First-principles data

With r²SCAN, we obtain for HfNiRuZn (space group Pmmm) a formation energy of -0.47 eV/atom.

Calculations on MnB4O7 (space group Cmcm) with r2SCAN+U yield a single-crystal elastic constant C11 of 426 GPa, a single-crystal elastic constant C12 of 158 GPa, a single-crystal elastic constant C13 of 129 GPa, a single-crystal elastic constant C22 of 353 GPa, a single-crystal elastic constant C23 of 128 GPa and a single-crystal elastic constant C33 of 396 GPa.

Calculations on orthorhombic In1 Sc1 Sn1 Zn1 (space group Pmmm) with r²SCAN yield a DOS(E$_F$) of 0.45 per eV per atom.

Calculations on Ag3Bi3GeS8 (space group R-3m) with r²SCAN yield a V/N of 22.9 Å^3/atom.

Calculations on orthorhombic Ag3 Ca3 Ga8 (space group Immm) with r²SCAN yield a volume-normalized absorption cross section of a small nanosphere in water (400–700 nm) of 12 μm²/μm³ and a volume-normalized absorption cross section of a small nanosphere in water (700–1350 nm) of 4.1 μm²/μm³.

Calculations on FeRh7 (space group Fm-3m) with r²SCAN yield a formation energy of -0.07 eV/atom.

Calculations on tetragonal Au2 Ge1 La2 Pd4 (space group I4/mmm) with r²SCAN yield a V/N of 20.3 Å^3/atom.

Calculations on monoclinic Br6 K1 Rb2 Sb1 (space group P2$_1$/c) with r2SCAN+rVV10 yield a ⟨q$_{Bader}$⟩(Rb) of 0.86 e, a ⟨q$_{Bader}$⟩(K) of 0.83 e, a ⟨q$_{Bader}$⟩(Sb) of 1.46 e and a ⟨q$_{Bader}$⟩(Br) of -0.67 e.